[r2SCAN meta-GGA] Y2Zn15Al2 (#166): ε″ (interband, 3 eV) = 22, ε″ (interband, 5 eV) = 5.0
[r2SCAN meta-GGA] LaMgNiGa2 (#44): ε″ (interband, 0.5 eV) = 60, ε″ (interband, 0.75 eV) = 51, ε″ (interband, 1 eV) = 30, ε″ (interband, 1.25 eV) = 25, ε″ (interband, 1.5 eV) = 19, ε″ (interband, 2 eV) = 18
[r2SCAN meta-GGA] BaGe3 (#194): ε″ (interband, 0.5 eV) = 11, ε″ (interband, 0.75 eV) = 8.9, ε″ (interband, 1 eV) = 8.9, ε″ (interband, 1.25 eV) = 9.3, ε″ (interband, 1.5 eV) = 6.9, ε″ (interband, 2 eV) = 8.0
[r2SCAN meta-GGA] V6AlP (#200): ε″ (interband, 3 eV) = 24, ε″ (interband, 5 eV) = 11
[r2SCAN meta-GGA] YIrSi (#14): ε″ (interband, 3 eV) = 14, ε″ (interband, 5 eV) = 8.4
[r2SCAN meta-GGA] Ba2AlSi (Amm2): ε″ (interband, 0.5 eV) = 8.9, ε″ (interband, 0.75 eV) = 12, ε″ (interband, 1 eV) = 13, ε″ (interband, 1.25 eV) = 14, ε″ (interband, 1.5 eV) = 14, ε″ (interband, 2 eV) = 12
[r2SCAN+rVV10] Ta2CSe2 (R-3m): ε″ (interband, 0.5 eV) = 43, ε″ (interband, 0.75 eV) = 41, ε″ (interband, 1 eV) = 26, ε″ (interband, 1.25 eV) = 12, ε″ (interband, 1.5 eV) = 7.3, ε″ (interband, 2 eV) = 7.5
[r2SCAN+rVV10] Sb3O2S3 (#139): ε″ (interband, 0.5 eV) = 17, ε″ (interband, 0.75 eV) = 11, ε″ (interband, 1 eV) = 9.2, ε″ (interband, 1.25 eV) = 10, ε″ (interband, 1.5 eV) = 19, ε″ (interband, 2 eV) = 12
[r2SCAN meta-GGA] Ba3PdPt (#12): ε″ (interband, 3 eV) = 6.6, ε″ (interband, 5 eV) = 4.0
[r2SCAN meta-GGA] TaVGe (#189): ε″ (interband, 3 eV) = 16, ε″ (interband, 5 eV) = 10
[r2SCAN meta-GGA] TiMo2Ga2 (#127): ε″ (interband, 0.5 eV) = 41, ε″ (interband, 0.75 eV) = 34, ε″ (interband, 1 eV) = 25, ε″ (interband, 1.25 eV) = 24, ε″ (interband, 1.5 eV) = 26, ε″ (interband, 2 eV) = 23
[r2SCAN meta-GGA] SrMg3Ir (#221): ε″ (interband, 0.5 eV) = 2.8, ε″ (interband, 0.75 eV) = 9.8, ε″ (interband, 1 eV) = 5.3, ε″ (interband, 1.25 eV) = 4.1, ε″ (interband, 1.5 eV) = 3.9, ε″ (interband, 2 eV) = 11
[r2SCAN meta-GGA] Nb2Ga3 (#83): ε″ (interband, 0.5 eV) = 63, ε″ (interband, 0.75 eV) = 35, ε″ (interband, 1 eV) = 33, ε″ (interband, 1.25 eV) = 29, ε″ (interband, 1.5 eV) = 29, ε″ (interband, 2 eV) = 20
[r2SCAN meta-GGA] CaInAl (P-6m2): ε″ (interband, 0.5 eV) = 41, ε″ (interband, 0.75 eV) = 8.4, ε″ (interband, 1 eV) = 4.1, ε″ (interband, 1.25 eV) = 6.3, ε″ (interband, 1.5 eV) = 16, ε″ (interband, 2 eV) = 25
[r2SCAN meta-GGA] Ca2RhSn8 (P4/mmm): ε″ (interband, 3 eV) = 13, ε″ (interband, 5 eV) = 5.4
[r2SCAN meta-GGA] NiGa (P6/mmm): ε″ (interband, 0.5 eV) = 19, ε″ (interband, 0.75 eV) = 18, ε″ (interband, 1 eV) = 26, ε″ (interband, 1.25 eV) = 31, ε″ (interband, 1.5 eV) = 32, ε″ (interband, 2 eV) = 18
[r2SCAN meta-GGA] LaPt2Cu3 (Cmmm): ε″ (interband, 3 eV) = 13, ε″ (interband, 5 eV) = 6.6
[r2SCAN meta-GGA] LaScPt2Ga (#119): ε″ (interband, 3 eV) = 10, ε″ (interband, 5 eV) = 7.5
[r2SCAN meta-GGA] BaZn2GaSn (I4mm): ε″ (interband, 0.5 eV) = 53, ε″ (interband, 0.75 eV) = 22, ε″ (interband, 1 eV) = 14, ε″ (interband, 1.25 eV) = 15, ε″ (interband, 1.5 eV) = 19, ε″ (interband, 2 eV) = 20
[r2SCAN meta-GGA] Rh2Ge (#62): ε″ (interband, 0.5 eV) = 69, ε″ (interband, 0.75 eV) = 44, ε″ (interband, 1 eV) = 45, ε″ (interband, 1.25 eV) = 42, ε″ (interband, 1.5 eV) = 36, ε″ (interband, 2 eV) = 23
[r2SCAN meta-GGA] Pr2AuP3 (#62): ε″ (interband, 0.5 eV) = 14, ε″ (interband, 0.75 eV) = 15, ε″ (interband, 1 eV) = 13, ε″ (interband, 1.25 eV) = 12, ε″ (interband, 1.5 eV) = 15, ε″ (interband, 2 eV) = 15
[r2SCAN meta-GGA] Ta2V3B6 (#65): ε″ (interband, 3 eV) = 15, ε″ (interband, 5 eV) = 11
[r2SCAN meta-GGA] CuAu6Ge (#139): ε″ (interband, 0.5 eV) = 140, ε″ (interband, 0.75 eV) = 62, ε″ (interband, 1 eV) = 31, ε″ (interband, 1.25 eV) = 23, ε″ (interband, 1.5 eV) = 17, ε″ (interband, 2 eV) = 12
[r2SCAN meta-GGA] Fe4CoPt3 (#139): ε″ (interband, 3 eV) = 17, ε″ (interband, 5 eV) = 6.7
[r2SCAN meta-GGA] ScHf2Ni4Ge2Si2 (#71): ε″ (interband, 3 eV) = 15, ε″ (interband, 5 eV) = 10
[r2SCAN meta-GGA] Y3Pd2In4 (#174): ε″ (interband, 3 eV) = 15, ε″ (interband, 5 eV) = 6.9
[r2SCAN meta-GGA] Ca2Ag (#62): ε″ (interband, 3 eV) = 2.0, ε″ (interband, 5 eV) = 2.7
[r2SCAN+U] RaCeMn2O5 (#123): ε″ (interband, 0.5 eV) = 4.2, ε″ (interband, 0.75 eV) = 0.48, ε″ (interband, 1 eV) = 0.14, ε″ (interband, 1.25 eV) = 0.10, ε″ (interband, 1.5 eV) = 0.30, ε″ (interband, 2 eV) = 0.34
[r2SCAN meta-GGA] Zr4In2CP (#164): ε″ (interband, 3 eV) = 12, ε″ (interband, 5 eV) = 9.6
[r2SCAN meta-GGA] Zr5Mo (#123): ε″ (interband, 0.5 eV) = 128, ε″ (interband, 0.75 eV) = 54, ε″ (interband, 1 eV) = 35, ε″ (interband, 1.25 eV) = 28, ε″ (interband, 1.5 eV) = 21, ε″ (interband, 2 eV) = 15
[r2SCAN meta-GGA] CaPd4Si3 (#123): ε″ (interband, 0.5 eV) = 62, ε″ (interband, 0.75 eV) = 53, ε″ (interband, 1 eV) = 41, ε″ (interband, 1.25 eV) = 37, ε″ (interband, 1.5 eV) = 21, ε″ (interband, 2 eV) = 11
[r2SCAN meta-GGA] Ta14WIr (Cmmm): ε″ (interband, 0.5 eV) = 110, ε″ (interband, 0.75 eV) = 47, ε″ (interband, 1 eV) = 26, ε″ (interband, 1.25 eV) = 22, ε″ (interband, 1.5 eV) = 20, ε″ (interband, 2 eV) = 18